| crystal | system | theory | result |
|---|---|---|---|
| HfO2:(Y,P) in the polar Pca2₁ phase, on 3.12% and 3.12% of cation sites respectively | relaxed lattice parameters and positions (zero stress), one Hf30YPO64 SQS, no configurational averaging | r2SCAN+rVV10 | mean Born effective charge of Y 3.99 e; mean Born effective charge of Hf 5.19 e; mean Born effective charge of P 4.12 e; mean Born effective charge of O -2.56 e |
| Y/H co-substituted polar orthorhombic ZrO2, Y at 6.25% of the cation sublattice and H at 3.12% of the anion sublattice | relaxed lattice parameters and positions (zero stress), one Zr30Y2O62H2 SQS, no configurational averaging | r2SCAN+rVV10 | mean Born effective charge of Y 3.92 e; mean Born effective charge of Zr 5.34 e; mean Born effective charge of O -2.68 e; mean Born effective charge of H -0.96 e |
| P21/c monoclinic Hf0.5Zr0.5O2 with cation-site Y (3.12%) and anion-site F (1.56%) | relaxed lattice parameters and positions (zero stress), one Zr16Hf15YO63F SQS, no configurational averaging | r2SCAN+rVV10 | mean Born effective charge of Y 3.95 e; mean Born effective charge of Hf 5.17 e; mean Born effective charge of Zr 5.24 e; mean Born effective charge of O -2.60 e; mean Born effective charge of F -1.52 e |
| polar o-HfO2 with 12.5% of the cations replaced by Y and 3.12% of the O sites left vacant as compensation | (001) film, εxx = εyy = +2%, single SQS cell (Hf28Y4O62) | r2SCAN+rVV10 | mean Born effective charge of Y 3.93 e; mean Born effective charge of Hf 5.12 e; mean Born effective charge of O -2.57 e |